DFT results

TaRuRhGa (space group F-43m)
functional: HSE06
density of states within about 0.2 eV of the Fermi level: 0.733 states/eV per atom
mean Fermi velocity: 2.990 10⁵ m/s
elastic constant C11: 94.00 GPa
elastic constant C12: 332.5 GPa
elastic constant C44: 109.1 GPa

CaScNi2As2 (space group P-3m1, #164), keeping the CaYNi2As2 lattice
functional: r2SCAN
density of states within about 0.2 eV of the Fermi level: 0.510 states/eV per atom
Drude plasma energy (mean over directions): 3.457 eV
Drude plasma energy (in the basal plane): 4.220 eV
Drude plasma energy (along c): 0.478 eV
resistivity times mean free path, ρλ (mean over directions): 22.80 10⁻¹⁶ Ω m²
resistivity times mean free path, ρλ (in the basal plane): 15.64 10⁻¹⁶ Ω m²